First-principles data

Compound & Space group & Case & Functional & Remark & Result \\
\hline
tetragonal MnCo$_{2}$Al & P4/mmm, no. 123 & Si$_\text{Al}$ center, 1 out of 8 & DFT-PBEsol & - & density of states within about 0.4 eV of the Fermi level 0.537 states/eV per atom; spin polarisation near the Fermi level 66.92 %; net spin moment of the cell 33.09 μB; largest spin moment on one atom 2.752 μB \\
orthorhombic NbW$_{2}$MoTe$_{8}$ & Pmm2, no. 25 & Sb$_\text{Te}$ center (next to 1 Nb and 2 W), 1 out of 16 & DFT (LDA) & - & density of states within about 0.4 eV of the Fermi level 0.390 states/eV per atom \\
Zr5AlSb3 & P63/mcm & - & DFT-r2SCAN & - & density of states within about 0.4 eV of the Fermi level 0.438 states/eV per atom \\
ThSi2-type YSi2 & I41/amd & Pt substituting for Si, 1 in 20 & DFT-r2SCAN & - & density of states within about 0.4 eV of the Fermi level 0.395 states/eV per atom \\
rhombohedral Ti$_{4}$C$_{3}$Bi & R$\bar{3}$m, no. 166 & neutral V$_\text{Ti}$ center (6-fold site), supercell of 32 atoms & DFT-HSE06 & - & density of states within about 0.4 eV of the Fermi level 0.386 states/eV per atom \\
trigonal Rh$_{7}$Co$_{2}$ & P$\bar{3}$1m, no. 162 & - & DFT-HSE06 & not the ground state & density of states within about 0.4 eV of the Fermi level 0.710 states/eV per atom; spin polarisation near the Fermi level -18.62 %; largest spin moment on one atom 2.431 μB \\
ordered NiTe$_{0.5}$Se$_{1.5}$ & - & sheet & DFT-PBEsol & - & density of states within about 0.4 eV of the Fermi level 0.577 states/eV per atom \\
Hf4GeSi & I422 & neutral Hf vacancy, 24-atom cell & SCAN+rVV10 & - & density of states within about 0.4 eV of the Fermi level 0.653 states/eV per atom \\